HSE06@PBE run on KSbO3 (Pnma), +2.4% biaxial strain in the (100) plane, other dimensions held (remark: doubtful: a single step from semilocal orbitals may not be sound here) finished: computed electronic band gap = 0.37 eV
HSE06 run on rhombohedral Mg2TiGeO6 (R3) finished: computed electronic band gap = 4.85 eV
MS2 run on PbZnSSe (Pmm2) finished: computed electronic band gap = 0.20 eV
PBE run on rhombohedral Sn5Si9 (R3m), +2.4% uniaxial strain parallel to [11-20] finished: computed electronic band gap = 0.00 eV
r2SCAN run on tetragonal Zr2HfO6 (I4/mmm), pressure: 6 GPa finished: computed electronic band gap = 4.00 eV
PBE run on orthorhombic LaInO3, [010] axis strained by +1.5%, remaining dimensions unchanged finished: computed electronic band gap = 2.62 eV
HSE06 run on Cd2TiGeO6 (R3) finished: computed electronic band gap = 3.76 eV
GW (G0W0@PBE) run on tetragonal SrZnPF (P4/nmm) finished: computed electronic band gap = 1.73 eV